DFT-r2SCAN predicts that a Ga atom (bonded to 4 O; 3.53 Å from the defect) at interstitial H (charge +1; as a hydroxyl; nearest metals In at 2.6 Å, In at 2.6 Å, Zn at 2.8 Å, In at 2.8 Å and Zn at 3.0 Å) in amorphous InGaZnO₄ with a low mass density of 4.75 g cm⁻³ (remark: not checked against measurements; a learned potential made the glass; without the cell's charged background, about 0.2 eV higher per unit of positive charge; with the core hole its sign may differ) has an initial-state Ga 1s core-level binding energy shift relative to the Ga average in the defect-free film of -0.39 eV and an initial-state Ga 1s core-level shift (CLS) from the same atom's binding energy in the pristine structure of 0.15 eV.